First-principles data

Formula	Symmetry	Case	Functional	Remark	Result
C2* → 2 C* on the Al-terminated Al₃Ti(110) surface	-	-	RPBE//rev-vdW-DF2	the saddle has no imaginary mode on a rigid slab	activation energy from the adsorbed reactant 1.49 eV
the gas-phase reaction Rh(Me-amd)(cod) + H2 → RhH(cod) + HMe-amd	-	Me-amd: N,N'-dimethylacetamidinato, cod: 1,5-cyclooctadiene	PBE0-D3(BJ)	-	magnitude of the imaginary frequency at the transition state 290 cm-1; H···H separation in the TS geometry for the bond undergoing cleavage 0.852 Å; RTS(Rh-N) for bond breaking 2.761 Å; N-H distance of the forming bond at the TS 1.710 Å; Rh-H distance of the forming bond at the TS 1.815 Å
a free-standing (010) film of 6 cation layers cut from polar orthorhombic (Pca21) HfO2	-	polar axis c, in-plane lattice relaxed, with areas as cut, bare	r²SCAN+rVV10	not checked against measurements	d_1,2 (cation layers numbered from the surface, mean of both surfaces) 2.247 Å; d_2,3 (cation layers numbered from the surface, mean of both surfaces) 2.691 Å; d_3,4 (cation layers numbered from the surface, mean of both surfaces) 2.312 Å
Si(110), with one H on each top Si atom	-	reaction Si-H* + SiHCl3 → Si-SiHCl2* + HCl, 1.25 nm² cell, gas at 10 Pa	transition-state theory on rev-vdW-DF2//r²SCAN+rVV10	this method missed its lab check on sticking probabilities; with estimated vibrations	log10[k(250 °C)/s⁻¹] for the adsorbed precursor state reacting -10.8
α-quartz SiO2(0001) with 9.7 geminal silanols per nm²	-	F atom (bonded to O of the surface; accepting an H bond from O) of reacted F2 (split into FHO (with OH from the slab, with no bond to the surface) and F (on Si)), coverage 0.70 per nm²	r²SCAN on r²SCAN+rVV10 geometries	other products may be lower	ground-state q_Bader(F) -0.23 e
aqueous conversion of [MoO2(C4H4O5)(H2O)2] (octahedral, singlet, ligand bound by 1 alcohol O and 1 carboxyl O, protonated at carboxyl O) to [MoO2(C4H5O5)(OH)(H2O)] (octahedral, singlet, ligand bound by 1 alcohol OH and 1 carboxyl O, protonated at carboxyl O and coordinated alcohol O)	-	balanced by liquid water; ligand, in any protonation state: L-malate	ωB97M-V/SMD//B3LYP-D4 with 12 explicit outer waters and a learned potential's vibrations	not checked against measurements; unsure by about 10 kJ/mol	ΔG° at 25 °C 8.0 kJ mol⁻¹
gaseous SiH2BrI	-	name: bromoiodosilane	CCSD(T)//ωB97X-D3(BJ)	not checked against measurements	adiabatic EA 0.90 eV; anion vertical electron detachment energy (VEDE) 2.48 eV
amorphous InGaZnO₄ generated with a cooling rate of 270 K/ps	-	O atom (bonded to 1 In, 1 Ga and 2 Zn; 3.47 Å from the defect) at an O vacancy (charge 0; the missing O was bonded to 1 In, 1 Ga and 2 Zn; nearest metals Zn at 1.7 Å, Zn at 1.7 Å, Ga at 1.7 Å, In at 2.4 Å and In at 3.4 Å)	HSE06 on r²SCAN geometries	such values missed their lab check; a learned potential made the glass; includes a lasting rearrangement of the glass	electric quadrupole coupling constant C_Q of the O-17 nucleus -3.60 MHz
bare, unpassivated (101̄0) GaN	-	In atom (in CH3In; bonded to C, and to N and Ga of the surface) of reacted InMe3 (split into CH3In (on Ga and N), CH3 (on N) and CH3 (on Ga)), 1.01 nm⁻² coverage	r²SCAN ΔSCF on r²SCAN+rVV10 geometries	not checked against measurements; other products may be lower	BE(In 3d5/2) − BE(In 3d5/2, In bonded to 3 C in gaseous InMe3) -0.59 eV; initial-state part of the In 3d5/2 shift (relative to In bonded to 3 C in gaseous InMe3) 1.24 eV; final-state (screening) part of the In 3d5/2 shift (relative to In bonded to 3 C in gaseous InMe3) -1.83 eV
RuO₄ adsorbed on Ru(0001) already carrying 5.9 O adatoms per square nanometre	-	simulation cell of 1.02 nm² in the surface plane	optB88-vdW//rev-vdW-DF2	the same calculation in rev-vdW-DF2 missed its lab check on clean surfaces; a bond is so stretched that an adsorbate may be little more than its pieces; an adsorbed state may be short-lived; a ligand has nearly left the adsorbed molecule	chemisorption or physisorption energy (negative if bound) -3.42 eV
InAs	#216	Shockley partial with its Burgers vector at 90° to the dislocation line, Burgers vector 1/6⟨112⟩, line along ⟨110⟩, glide plane (111), core structure: glide set, with the double-period reconstruction, dipole array with cores 21 Å apart	DFT-r2SCAN	not checked against measurements	shortest In–As bond in the In dislocation core 2.60 Å; maximum In–As bond length at the In core 2.78 Å; In-In bond length at the In core 2.81 Å
a-InGaZnO (In:Ga:Zn = 2:1:1)	-	Ga atom (bonded to 4 O at 1.82 to 1.90 Å), pristine structure from quench run 5	LAK on r²SCAN geometries	such values missed their lab check; a learned potential made the glass	C_Q(⁷¹Ga) 19.9 MHz
Al(C2H5)2Br adsorbed on Al-terminated Al3Ta(110)	-	-	rev-vdW-DF2	some starts fell apart, so it may be short-lived	change in zero-point vibrational energy (ZPVE) upon adsorption 0 eV; adsorbate net charge from Bader charge analysis -0.94 e; adsorption-induced work function shift Δφ for a surface area of 1.4 nm² per adsorbate 0.03 eV; highest harmonic wavenumber of the adsorbate 2984 cm-1
amorphous In-Ga-Zn oxide (In:Ga:Zn = 3:2:1)	-	O atom (bonded to 1 In and 2 Ga at 1.82 to 2.22 Å), defect-free, quenched sample 2	r²SCAN with semicore states	such values missed their lab check; a learned potential made the glass	electric quadrupole coupling constant C_Q of the O-17 nucleus 5.45 MHz
a-InGaZnO (In:Ga:Zn = 4:2:3)	-	In atom (bonded to 5 O; 3.93 Å from the defect) at an O vacancy holding one H (charge -1; as H on metal; the missing O was bonded to 1 In, 1 Ga and 2 Zn; nearest metals Ga at 1.7 Å, Zn at 2.1 Å, In at 2.5 Å, Zn at 2.9 Å and Zn at 3.5 Å)	HSE06 on r²SCAN geometries	such values missed their lab check, which had only other elements; a learned potential made the glass; it may ionize in a larger cell; metals trap two of the electrons, and in HSE06 such forms are almost never as stable as charge +1	indium-115 quadrupolar coupling C_Q 272 MHz
Ba-doped orthorhombic Pbcn HfO₂ with 6.25% of cation sites doped and charge-compensating O vacancies on 3.12% of O sites	-	fully relaxed Hf₃₀Ba₂O₆₂ supercell, one special quasi-random structure	HSE06 on r²SCAN+rVV10 geometries	not checked against measurements	energy relative to the polar orthorhombic Pca2_1 phase 24.6 meV per formula unit
LuPdGa	#62	r²SCAN geometry, b < a < c setting	LAK + Boltzmann transport with a constant relaxation time	the same calculation in r2SCAN missed its lab check on Hall coefficients for a constant mean free path; a component's sign depends on the scattering that is assumed; may not be converged; so anisotropic that a polycrystal's value can lie far from the mean	low-field ordinary Hall constant at 295 K for a field applied along the a direction (positive if hole-like) 2.52 ×10⁻¹⁰ m³/C; low-field ordinary Hall constant at 295 K for a field applied along the b direction (positive if hole-like) -0.016 ×10⁻¹⁰ m³/C; 295 K low-field ordinary Hall coefficient (B along c, electrons negative, holes positive) -0.294 ×10⁻¹⁰ m³/C; orientationally averaged weak-field ordinary Hall coefficient at 295 K 0.738 ×10⁻¹⁰ m³/C
pristine (100) surface of TiN	-	reaction MoOCl4 → MoOCl3* + Cl* at a full inhibitor layer of ethanol (bound by EtOH → C2H5O* + ½ H2; 6.7 per nm²), 1.78 nm² periodic slab, gas held at 10 Pa	transition-state theory on r²SCAN+rVV10	not checked against measurements; a product has no bond to the surface, and might desorb; each molecule is taken to wait as the bound ion; with estimated vibrations	log10 kr (reverse reaction, kr in s⁻¹) at 400 °C 8.3
interstitial Ga atom in organosilicate glass (SiCOH) with 25% CH₂ bridges	-	energetically preferred site of each cell, arithmetic mean over cells	DFT-r2SCAN	not checked against measurements; the glass is a bond-switching model	(+/0) level relative to the valence band maximum 3.61 eV
CoSi	#198	freestanding 1.1 nm (100) film, thickness 20 atomic layers, each face terminated by Co and Si and cut 0.87 Å above the subsurface Co/Si layer, ordered F adatoms on the top face only, areal density 5.2 nm⁻²	PBEsol on rescaled r²SCAN geometries	functionals differ widely on its moments	max. site magnetic moment 0.00 μ_B
gas-phase dissociation GaMeF⁺ → GaMe + F⁺	-	-	ωB97M-V//ωB97X-D3(BJ)	not checked against measurements	ΔE of dissociation at 0 K 14.14 eV
the aqueous cleavage of the Si-O bond of Si(CH3)3-OSi(OH)3 (a cluster model of a silylated oxide or low-k film) by HF2⁻	-	3 further explicit waters, etchant at 1 mol/L, associative path	PBE0-D3(BJ)/SMD//B3LYP-D4	this method missed its lab check; in ωB97M-V/SMD it lies below a neighboring minimum, so is no barrier from that side	Gibbs activation energy ΔG‡ of TS1 measured from the separate reactants (2 H transfers with formation of the Si-F bond, 25 °C) 91.0 kJ mol⁻¹; free-energy change from the separated reactants to the second transition state (Si–O bond scission accompanied by hydrogen transfer) at 25 °C 80.5 kJ mol⁻¹
4H-SiC	#186	Al(C), 4H polytype, C(h) site, q = -1, no phonon-carrier scattering, defect concentration 1×10²⁰ cm⁻³, directionally averaged	r²SCAN + T-matrix and Boltzmann transport	this method missed its lab check on dopants that give free carriers; the defect's scattering is probably a little low	lattice thermal conductivity κL at 200 K 370 W/mK; lattice thermal conductivity κL at 400 K 148 W/mK; lattice thermal conductivity κL at 600 K 98.0 W/mK
(010) surface of YF₃	-	ligand transfer F* + Al(CH3)3 → CH3* + AlF(CH3)2, which hands CH3 to a top Y atom (originally bonded to 8 F), lateral cell area of 1.66 nm²	transition-state theory on rev-vdW-DF2//r²SCAN+rVV10	r2SCAN+rVV10 missed its lab check on barriers; a higher saddle may lie on the way; a lower path may exist; the products lie above the transition state; the saddle may be that of another motion	log10(rate/s⁻¹) per free site, from the gas at 1 Torr and 150 °C -2.3; log10(rate/s⁻¹) per free site, from the gas at 1 Torr and 250 °C -1.8; log10(rate/s⁻¹) per free site, from the gas at 1 Torr and 350 °C -1.5; log10(k/s⁻¹) from the adsorbed state at 150 °C 0.6; log10(k/s⁻¹) from the adsorbed state at 250 °C 3.0; log10(k/s⁻¹) from the adsorbed state at 350 °C 4.6
the reaction Ta((CH3)3CN)(N(CH3)2)(NH)* → Ta((CH3)3CN)(N(CH3)2)N* + H* on N-terminated ε-TaN(10-11)	-	-	harmonic transition-state theory on r²SCAN+rVV10//rev-vdW-DF2	the same calculation in rev-vdW-DF2 missed its lab check on barriers	decadic logarithm of the forward rate coefficient in s⁻¹ at 200 °C 2.7; decadic logarithm of the forward rate coefficient in s⁻¹ at 300 °C 4.4; decadic logarithm of the forward rate coefficient in s⁻¹ at 400 °C 5.5; 300 °C reverse rate constant per site at unit coverages, log10(k/s⁻¹) -0.9
Ga₂O₃ in the amorphous state	-	O atom (bonded to 3 Ga; 3.65 Å from the defect) at interstitial H (charge -1; as H on metal; nearest metals Ga at 1.7 Å, Ga at 1.8 Å, Ga at 2.6 Å, Ga at 3.2 Å and Ga at 3.4 Å)	DFT-r2SCAN	such values missed their lab check; a learned potential made the glass; usually not the lowest form at this charge	electric quadrupole coupling constant C_Q of the O-17 nucleus 3.92 MHz; asymmetry parameter η of the electric field gradient tensor 0.40
amorphous In-Ga-Zn oxide (In:Ga:Zn = 4:1:1)	-	Zn atom (neighbours O at 1.91, 1.94, 2.05 and 2.08 Å; H at 1.99 Å; nearest metal In at 2.99 Å; 1.99 Å from the defect) at interstitial H (charge 0; as H on metal; nearest metals Zn at 2.0 Å, In at 2.2 Å, Zn at 2.6 Å, In at 2.8 Å and In at 3.1 Å)	DFT-r2SCAN	a learned potential made the glass; the structure isn't a minimum in HSE06; this form is never the stable one in HSE06	s-channel spin population in the atom's projector augmented-wave sphere -0.010 electrons; np↑ − np↓ within the atomic PAW sphere -0.006 electrons; nd↑ − nd↓ in the atom's PAW sphere 0.036 electrons
ZrPtSi	#62	r²SCAN geometry, b < a < c setting	HSE06 + Boltzmann transport with a constant mean free path	not checked against measurements; its Fermi surface is small, so slight doping could change this greatly	transverse orbital magnetoresistance Δρ/ρ at Bλ = 100 T nm (averaged over three axes) 4.6 %; transverse orbital magnetoresistance Δρ/ρ at Bλ = 1000 T nm (averaged over three axes) 160 %; orbital Δρ∥/ρ0 averaged over three axes at Bℓ = 100 T·nm 1.1 %; orbital Δρ∥/ρ0 averaged over three axes at Bℓ = 1000 T·nm 16 %
the aqueous cleavage of the Si-O bond of SiF3-OSiH3 (a cluster model of SiO2) by HF2⁻ with NH4⁺	-	3 further explicit waters, etchant at 1 mol/L, its parts already together, associative path	PBE0-D3(BJ)/SMD//B3LYP-D4	this method missed its lab check	free energy of activation ΔG_act (25 °C, max. rise from reactants or any prior minimum) 29.1 kJ mol⁻¹; per-bond log10 TST rate (rate in s⁻¹) for 1 M preassociated etchant at T = 25 °C 7.7
fluorine-passivated α-Al₂O₃(0001) with 15.3 fluorine atoms per nm²	-	ligand transfer F* + SiCl4 → Cl* + SiFCl3, which hands Cl to a top Al atom (originally bonded to 3 O and 3 F), lateral cell area of 1.37 nm²	HSE06-D3(BJ)//r²SCAN+rVV10	not checked against measurements; a surface atom is also pulled from its site	reaction energy from the separated reactants to the adsorbed products, before desorption 1.76 eV
the gas-phase reaction SiCl2I2 → SiCl2 + I2	-	-	ωB97M(2)//PBE0-D3(BJ)	the same calculation in ωB97M-V missed its lab check on main-group barriers; the program warned about an electronic state	activation enthalpy of an individual reaction step at 298 K 331.7 kJ mol⁻¹
Mg:ZrO₂ in the antipolar Pbca phase, 3.12 cation% Mg, with compensating V_O on 1.56% of O sites	-	film constrained in plane to the (001) net of the polar phase, biaxially strained by +1%, own lowest-energy orientation, alloy modeled by one Zr₃₁MgO₆₃ SQS	DFT (LDA)	not checked against measurements	total energy relative to the ferroelectric orthorhombic (Pca2_1) film -14.6 meV per formula unit